Formula	System	Theory	Remark	Highest Γ-point phonon frequency [cm⁻¹]
MgZnPI	freestanding sheet	MACE-MPA-0+D3(BJ) (machine-learned potential)	without LO-TO splitting	381